Simulation summary

With r²SCAN, we obtain for Ac1 O7 Rb2 Ta2 (space group I4/mmm) a Ta 5d PDOS per atom integrated over occupied states of 2.5, an occupied Ta 5d band center relative to the Fermi level of -6.86 eV, an O 2p PDOS per atom integrated over occupied states of 4.9 and an occupied O 2p band center relative to the Fermi level of -6.39 eV. Calculations on As3 Rb4 (space group Cmcm) with r2SCAN+rVV10 yield a Rb 4p PDOS per atom integrated over occupied states of 6.0, a normalized first moment of the occupied Rb 4p projected density of states about the VBM of -12.30 eV, an As 4s PDOS per atom integrated over occupied states of 1.7, a normalized first moment of the occupied As 4s projected density of states about the VBM of -9.95 eV, an As 4p PDOS per atom integrated over occupied states of 4.1 and a normalized first moment of the occupied As 4p projected density of states about the VBM of -1.85 eV. With r2SCAN+rVV10, we obtain for chromium trioxide (space group Pmc21) a Cr 3d PDOS per atom integrated over occupied states of 3.9, a normalized first moment of the occupied Cr 3d projected density of states about the VBM of -3.73 eV, an O 2p PDOS per atom integrated over occupied states of 4.5 and a normalized first moment of the occupied O 2p projected density of states about the VBM of -2.36 eV. With r²SCAN, we obtain for Au5 Ba2 Ga1 (space group I4mm) a Ba 5p PDOS per atom integrated over occupied states of 6.0, an occupied Ba 5p band center relative to the Fermi level of -14.12 eV, an Au 5d PDOS per atom integrated over occupied states of 9.8, an occupied Au 5d band center relative to the Fermi level of -4.58 eV, a Ga 4s PDOS per atom integrated over occupied states of 1.4 and an occupied Ga 4s band center relative to the Fermi level of -6.87 eV. With r²SCAN, we obtain for Ac3 B1 O9 Ru1 (space group P63) a B 2p PDOS per atom integrated over occupied states of 1.0, a normalized first moment of the occupied B 2p projected density of states about the VBM of -4.79 eV, an O 2p PDOS per atom integrated over occupied states of 4.7 and a normalized first moment of the occupied O 2p projected density of states about the VBM of -2.73 eV. Calculations on C1 Ca5 O11 Si2 (space group P21/c) with r²SCAN yield a Si 3p PDOS per atom integrated over occupied states of 0.9, a normalized first moment of the occupied Si 3p projected density of states about the VBM of -3.63 eV, a C 2p PDOS per atom integrated over occupied states of 1.4, a normalized first moment of the occupied C 2p projected density of states about the VBM of -6.48 eV, an O 2p PDOS per atom integrated over occupied states of 5.2 and a normalized first moment of the occupied O 2p projected density of states about the VBM of -2.38 eV. Calculations on Cu1 Pt4 Se8 (space group F-43m) with r²SCAN yield a Cu 3d PDOS per atom integrated over occupied states of 9.7, an occupied Cu 3d band center relative to the Fermi level of -2.89 eV, a Pt 5d PDOS per atom integrated over occupied states of 8.5, an occupied Pt 5d band center relative to the Fermi level of -4.68 eV, a Se 4p PDOS per atom integrated over occupied states of 4.4 and an occupied Se 4p band center relative to the Fermi level of -4.37 eV. With r²SCAN, we obtain for Bi6IrO12 (space group R-3) a Bi 6s PDOS per atom integrated over occupied states of 1.7, a normalized first moment of the occupied Bi 6s projected density of states about the VBM of -8.56 eV, a Bi 6p PDOS per atom integrated over occupied states of 1.3, a normalized first moment of the occupied Bi 6p projected density of states about the VBM of -4.02 eV, an Ir 5d PDOS per atom integrated over occupied states of 6.1 and a normalized first moment of the occupied Ir 5d projected density of states about the VBM of -4.71 eV. Calculations on Ho2 O7 Si2 (space group P-1) with r²SCAN yield a Ho 5d PDOS per atom integrated over occupied states of 1.1, a normalized first moment of the occupied Ho 5d projected density of states about the VBM of -3.23 eV, a Si 3p PDOS per atom integrated over occupied states of 0.9, a normalized first moment of the occupied Si 3p projected density of states about the VBM of -4.35 eV, an O 2p PDOS per atom integrated over occupied states of 5.1 and a normalized first moment of the occupied O 2p projected density of states about the VBM of -2.71 eV. With r2SCAN+U, we obtain for Ba1 Cl1 Co1 O2 (space group Cmcm) a Ba 5p PDOS per atom integrated over occupied states of 5.9, a normalized first moment of the occupied Ba 5p projected density of states about the VBM of -10.82 eV, a Co 3d PDOS per atom integrated over occupied states of 7.0, a normalized first moment of the occupied Co 3d projected density of states about the VBM of -3.32 eV, an O 2p PDOS per atom integrated over occupied states of 5.1 and a normalized first moment of the occupied O 2p projected density of states about the VBM of -2.51 eV. Calculations on Cu2 Ge1 P2 Si1 Zr2 (space group P-4m2) with r²SCAN yield a Ge 4p PDOS per atom integrated over occupied states of 2.8, an occupied Ge 4p band center relative to the Fermi level of -3.99 eV, a Si 3p PDOS per atom integrated over occupied states of 2.7, an occupied Si 3p band center relative to the Fermi level of -3.92 eV, a P 3p PDOS per atom integrated over occupied states of 4.0 and an occupied P 3p band center relative to the Fermi level of -4.53 eV. Calculations on Ga1 Sc1 Te3 (space group Pnma) with r2SCAN+rVV10 yield a Sc 3d PDOS per atom integrated over occupied states of 1.7, a normalized first moment of the occupied Sc 3d projected density of states about the VBM of -2.30 eV, a Ga 4s PDOS per atom integrated over occupied states of 1.1, a normalized first moment of the occupied Ga 4s projected density of states about the VBM of -7.35 eV, a Ga 4p PDOS per atom integrated over occupied states of 2.0 and a Te 5s PDOS per atom integrated over occupied states of 1.7. With r²SCAN, we obtain for B2 Cr1 Ir2 Ti1 (space group P-62m) a Ti 3d PDOS per atom integrated over occupied states of 2.8, an occupied Ti 3d band center relative to the Fermi level of -3.38 eV, a Cr 3d PDOS per atom integrated over occupied states of 5.0, an occupied Cr 3d band center relative to the Fermi level of -2.76 eV, an Ir 5d PDOS per atom integrated over occupied states of 7.8 and an occupied Ir 5d band center relative to the Fermi level of -4.15 eV. With r2SCAN+rVV10, we obtain for Br3 La1 N1 Sm1 (space group C2/m) a La 5d PDOS per atom integrated over occupied states of 1.5, a normalized first moment of the occupied La 5d projected density of states about the VBM of -2.28 eV, a La 4f PDOS per atom integrated over occupied states of 0.2, a normalized first moment of the occupied La 4f projected density of states about the VBM of -1.27 eV, a Sm 5d PDOS per atom integrated over occupied states of 1.7 and a normalized first moment of the occupied Sm 5d projected density of states about the VBM of -2.27 eV. Calculations on As6 Eu5 Sn2 (space group Pbam) with r2SCAN+rVV10 yield a Eu 5d PDOS per atom integrated over occupied states of 1.5, a Eu 4f PDOS per atom integrated over occupied states of 6.9, an occupied Eu 4f band center relative to the Fermi level of -0.37 eV, a Sn 5s PDOS per atom integrated over occupied states of 1.2, an occupied Sn 5s band center relative to the Fermi level of -8.74 eV and a Sn 5p PDOS per atom integrated over occupied states of 2.2. Calculations on Ni2 P1 Rh4 Sc2 (space group I4/mmm) with r²SCAN yield a Sc 3d PDOS per atom integrated over occupied states of 1.7, an occupied Sc 3d band center relative to the Fermi level of -2.46 eV, a Ni 3d PDOS per atom integrated over occupied states of 8.9, an occupied Ni 3d band center relative to the Fermi level of -1.78 eV, a Rh 4d PDOS per atom integrated over occupied states of 8.4 and an occupied Rh 4d band center relative to the Fermi level of -2.70 eV.